Calculated properties

orthorhombic CaNbO3 in #62 by PBEsol -> elastic shear modulus 79 GPa, elastic modulus (E) 207 GPa